Computed values

monoclinic HfO2 [P21/c], N on O's site next to Si on Hf's site, charge 0, spin 1/2, on the O site with 4 Hf at a mean 2.20 Å, about C1 symmetry | r2SCAN on HSE06 geometries (remark: this charge is never the stable one) | sum of Hf atomic spin populations: 0.01 electrons | sum of N atomic spin populations: 0.75 electrons | sum of O atomic spin populations: 0.24 electrons | sum of Si atomic spin populations: -0.01 electrons